DFT (r2SCAN) gives Pb₄BiSbBr₂ in Cmmm a density of 8.097 g/cm³ and a mean distance to the nearest neighbour of 3.188 Å. DFT (r2SCAN) predicts that Mg₃CdHf₄Pd₆ in Pm has a density of 9.736 g/cm³, a mean distance to the nearest neighbour of 2.735 Å, a lattice constant a of 7.775 Å, a lattice constant b of 4.547 Å, a lattice constant c of 7.891 Å and a β of the conventional cell of 109.9 °. DFT (r2SCAN) gives Mn₂Mg₅Ga in Pbam a density of 3.307 g/cm³, a mean distance to the nearest neighbour of 2.930 Å, a lattice constant a of 6.031 Å, a lattice constant b of 12.04 Å, a lattice constant c of 4.166 Å and a mean distance from the Mg site to its 12 nearest neighbours of 2.998 Å. DFT (r2SCAN) predicts that MgMn₂SiO₆ in R3 (remark: not the ground state) has a density of 4.510 g/cm³, a mean distance to the nearest neighbour of 1.855 Å, a lattice constant a of 4.893 Å, a lattice constant c of 13.76 Å and a mean distance from the Si site to its 6 nearest neighbours of 1.801 Å. DFT (r2SCAN) predicts that LaMgGa₄ in P6/mmm has a density of 5.991 g/cm³, a mean distance to the nearest neighbour of 2.790 Å, a lattice constant a of 4.525 Å, a lattice constant c of 6.910 Å and a mean distance from the La site to its 14 nearest neighbours of 3.343 Å. DFT (PBEsol) predicts that Sn3Zn4S3Se4 in R3m has a density of 5.302 g/cm³, a mean distance to the nearest neighbour of 2.511 Å, a lattice constant a of 3.897 Å, a lattice constant c of 73.57 Å and a mean distance from the Zn site to its 6 nearest neighbours of 2.853 Å. DFT (r2SCAN) gives Li₂CaPH in Cmcm a density of 1.919 g/cm³, a mean distance to the nearest neighbour of 2.133 Å, a lattice constant a of 3.977 Å, a lattice constant b of 10.39 Å, a lattice constant c of 7.196 Å and a mean distance from the Ca site to its 4 nearest neighbours of 2.755 Å. hybrid DFT (HSE06) predicts that B5P2AsSb2 in P1 (P1 order with 44% unlike pairs) has a density of 5.066 g/cm³, a mean distance to the nearest neighbour of 2.026 Å, a lattice constant a of 5.915 Å, a lattice constant b of 5.954 Å and a lattice constant c of 9.054 Å. DFT (r2SCAN) predicts that NbCo2Pt in P4/mmm has a density of 12.78 g/cm³, a mean distance to the nearest neighbour of 2.632 Å, a lattice constant a of 3.810 Å, a lattice constant c of 3.632 Å and a mean distance from the Nb site to its 12 nearest neighbours of 2.653 Å. DFT (PBEsol) predicts that RuNiAl in P3m1 has a density of 7.996 g/cm³, a mean distance to the nearest neighbour of 2.514 Å, a lattice constant a of 2.692 Å, a lattice constant c of 12.36 Å and a mean distance from the Ru site to its 12 nearest neighbours of 2.643 Å. DFT (r2SCAN) predicts that LiScPdGe in P4/nmm has a density of 5.736 g/cm³ and a mean distance to the nearest neighbour of 2.691 Å. DFT (r2SCAN) gives Pb₃CdSnTe₅ in R3m (R3m order with 7% unlike pairs) a density of 7.519 g/cm³, a mean distance to the nearest neighbour of 3.187 Å, a lattice constant a of 4.533 Å and a lattice constant c of 111.0 Å. DFT (r2SCAN) predicts that ruthenium disulfide in Pnnm has a density of 5.954 g/cm³, a mean distance to the nearest neighbour of 2.265 Å, a lattice constant a of 4.560 Å, a lattice constant b of 5.646 Å, a lattice constant c of 3.579 Å and a mean distance from the Ru site to its 6 nearest neighbours of 2.351 Å. Experimentally, RuS2 (laurite, Pa-3) has a density of 6.23 g/cm³ (calculated from X-ray cell). DFT (r2SCAN) predicts that CrAlF6 in Fm-3m has a density of 3.162 g/cm³, a mean distance to the nearest neighbour of 1.811 Å, a lattice constant a of 7.401 Å and a mean distance from the Cr site to its 6 nearest neighbours of 1.902 Å. DFT (r2SCAN) predicts that Zn₅Se₄Te in Immm has a density of 6.472 g/cm³, a mean distance to the nearest neighbour of 2.615 Å, a lattice constant a of 3.763 Å, a lattice constant b of 5.452 Å, a lattice constant c of 19.27 Å and a mean distance from the Zn site to its 6 nearest neighbours of 2.707 Å. DFT (r2SCAN) gives CuScS₂ in I4̄2d a density of 3.428 g/cm³, a mean distance to the nearest neighbour of 2.355 Å, a lattice constant a of 5.431 Å, a lattice constant c of 11.34 Å and a mean distance from the Sc site to its 4 nearest neighbours of 2.455 Å. DFT (PBEsol) gives WCo₆Al₅ in Cmmm (spins alternating (001) planes) a density of 7.973 g/cm³ and a mean distance to the nearest neighbour of 2.464 Å. DFT (r2SCAN) gives Sc₄In₃Ge in Pmm2 a density of 5.393 g/cm³, a mean distance to the nearest neighbour of 2.861 Å, a lattice constant a of 4.047 Å, a lattice constant b of 4.259 Å, a lattice constant c of 10.66 Å and a mean distance from the In site to its 9 nearest neighbours of 2.998 Å. DFT (r2SCAN) gives Ti6NiAl in Pm-3 (-1% biaxial strain in the (001) plane) a density of 4.984 g/cm³, a mean distance to the nearest neighbour of 2.498 Å, a shortest distance from Al to its first shell of neighbours of 2.794 Å, a longest distance from Al to its first shell of neighbours of 2.832 Å and a strain normal to the (001) plane of 0.885 %. r2SCAN+rVV10 predicts that WPt₄S₇Se₃ in P3m1 has a density of 8.013 g/cm³, a mean distance to the nearest neighbour of 2.424 Å, a lattice constant a of 3.544 Å, a lattice constant c of 27.16 Å and a mean distance from the W site to its 6 nearest neighbours of 2.521 Å. hybrid DFT (HSE06) predicts that Sr₃Al₃Ge₂NbO₁₄ in P321 has a density of 4.413 g/cm³, a mean distance to the nearest neighbour of 1.862 Å, a lattice constant a of 8.330 Å, a lattice constant c of 5.046 Å and a mean distance from the Al site to its 4 nearest neighbours of 1.774 Å. DFT (r2SCAN) predicts that Mg₄TiAg₅ in P4/mmm has a density of 6.397 g/cm³, a mean distance to the nearest neighbour of 2.854 Å, a lattice constant a of 3.142 Å, a lattice constant c of 18.00 Å and a mean distance from the Ti site to its 12 nearest neighbours of 2.960 Å. DFT (r2SCAN) predicts that Ti4PdCu in I422 has a density of 6.244 g/cm³, a mean distance to the nearest neighbour of 2.605 Å, a lattice constant a of 6.218 Å, a lattice constant c of 4.972 Å and a shortest distance from Pd to another atom of 2.486 Å. DFT (r2SCAN) predicts that SbGaCl6 in R-3 has a density of 3.432 g/cm³, a mean distance to the nearest neighbour of 2.418 Å, a lattice constant a of 6.274 Å, a lattice constant c of 17.21 Å and a mean distance from the Cl site to its first shell of neighbours of 2.382 Å.